When P substituting for C (6-fold site) in Al8C3N4 (space group R-3m) (1 in 9) is calculated with HSE06 hybrid DFT, the substitution energy is 2.16 eV.